Computed values

| crystal | space group | case | theory | result |
|---|---|---|---|---|
| MnCoPdNi | Pmm2 | (110) surface, 4.2 Å film | PBEsol | D(E) averaged from about 0.2 eV below to about 0.2 eV above E<sub>F</sub> 1.114 states/eV per atom; near-E<sub>F</sub> spin polarization -62.92 %; maximum site-projected spin moment 3.703 μB |
| CaNiPI | R3m | - | LDA | D(E) averaged from about 0.2 eV below to about 0.2 eV above E<sub>F</sub> 0.892 states/eV per atom; maximum site-projected spin moment 0.000 μB |